Calculated properties

compound; space group; theory; remark; highest-frequency Γ mode without LO–TO splitting [cm^-1]
YCo2Sb2; I4/mmm; DFT (r2SCAN); without LO-TO splitting; 264
SrLa2S2F4; I4/mmm; SevenNet-0+D3(BJ) (machine-learned potential); without LO-TO splitting; 347
In3AlSb2As2; P3m1; DFT (PBEsol); without LO-TO splitting; 340
Na6SnS4; P63mc; PET-OMat-S (machine-learned potential); without LO-TO splitting; 263